Simulation summary

Within r2SCAN+rVV10, polar orthorhombic HfO₂ (space group Pca2_1) with 9.38% of the cations replaced by La and 9.38% by V (stress-free, one quasi-random Hf26La3V3O64 cell, uniform polarization reversal with the polar and spacer layers swapping roles) (remark: the polar phase is strongly distorted) is found to have a transition-state cell volume normalized per cation site of 35.63 Å3 and a theoretical band gap (at the transition state) of 2.50 eV.

Within r2SCAN+rVV10, polar orthorhombic (Pca21) HfO₂ with Be on 3.12% of the cation sites and compensating vacancies on 1.56% of the O sites (clamped to the polar phase's (111) plane at +2% biaxial strain, in its own lowest orientation, one quasi-random Hf31BeO63 cell) is found to have a cell volume per cation of 33.87 Å3 and an average in-plane stress (positive = tensile, negative = compressive) of 5.5 GPa.

Within r2SCAN+rVV10, Pca2₁ Hf₀.₅Zr₀.₅O₂:C (1.56% anion-site substitution, 1.56% of O sites vacant for charge compensation) (stress-free, one quasi-random Hf16Zr16CO62 cell, uniform polarization reversal with the polar and spacer layers swapping roles) is found to have a transition-state cell volume normalized per cation site of 33.66 Å3 and a theoretical band gap (at the transition state) of 2.99 eV.

Within r2SCAN+rVV10, polar orthorhombic (Pca21) Hf₀.₂₅Zr₀.₇₅O₂ with Al on 6.25% of the cation sites and compensating vacancies on 1.56% of the O sites (stress-free, one quasi-random Zr23Hf7Al2O63 cell, uniform polarization reversal with oxygen crossing the cation planes, through Pbcm) is found to have a transition-state cell volume normalized per cation site of 32.58 Å3 and a theoretical band gap (at the transition state) of 3.78 eV.

Within r2SCAN+rVV10, polar orthorhombic (Pca21) Hf0.5Zr0.5O2 with Tm on 12.5% of the cation sites and compensating vacancies on 3.12% of the O sites (stress-free, one quasi-random Hf14Zr14Tm4O62 cell, uniform polarization reversal with oxygen crossing the cation planes, through Pbcm) (remark: 4f levels left out) is found to have a transition-state cell volume normalized per cation site of 33.60 Å3 and a theoretical band gap (at the transition state) of 3.71 eV.

Ti-alloyed polar Pca2₁ ZrO₂ with Ti on 12.5% of cation sites ((001) film at 0% biaxial strain, one quasi-random Zr28Ti4O64 cell, uniform polarization reversal with the polar and spacer layers swapping roles) was studied in r2SCAN+rVV10, where its transition-state cell volume normalized per cation site equals 33.44 Å3 and its theoretical band gap (at the transition state) equals 3.52 eV.

Within r2SCAN+rVV10, polar orthorhombic (Pca21) Hf0.75Zr0.25O2 with Ti on 3.12% of the cation sites (stress-free, one quasi-random Hf23Zr8TiO64 cell, lowest unconstrained path found for polarization reversal in 32 formula units) is found to have a transition-state cell volume normalized per cation site of 32.87 Å3 and a theoretical band gap (at the transition state) of 3.48 eV.

Within r2SCAN+rVV10, wurtzite AlN alloyed with Ca and Ti at 16.7% and 16.7% of the cation sites, respectively ((0001) film at -3% biaxial strain, one quasi-random Al32Ca8Ti8N48 cell, lowest unconstrained path found for polarization reversal in 48 formula units) is found to have a transition-state cell volume normalized per cation site of 23.11 Å3, a c/a ratio at the saddle point of 1.704 and a theoretical band gap (at the transition state) of 1.76 eV.